{"formula": "rhombohedral PtCu6Al", "sg": "R-3m", "xc": "LDA", "density of states within about 0.2 eV of the Fermi level [states/eV per atom]": 0.343}